compound	symmetry	theory	result
Ag3B5O9	P212121	HSE06	calculated least direct gap 3.28 eV; calculated band gap with spin-orbit coupling 3.21 eV
CdSiN2	Pmc21	HSE06	calculated least direct gap 2.48 eV; calculated band gap with spin-orbit coupling 2.48 eV; density 5.93 g/cm³; energy above competing phases 170 meV/atom